Task: estimate the RPBE result for Si at the Σ9 (221)[1-10] symmetric tilt grain boundary in bcc W (one solute atom per 0.90 nm²) (remark: the same calculation in r2SCAN missed its lab check).
Answer: lowest segregation energy, referenced to a substitutional site in bulk W (negative values favour segregation) -1.97 eV

Task: estimate the DFT (r2SCAN) result for S at the coincidence interface of W(001) with TiN(001) (substituting on the most compressed W site, one solute atom per 0.80 nm², matched at 8:9 surface cells, rotated by 45°, TiN strained by -0.2% and -0.2%) (remark: not checked against measurements; an idealized interface, with no sites tried inside the TiN).
Answer: segregation energy relative to a substitutional site in bulk W (negative = favorable segregation) -3.45 eV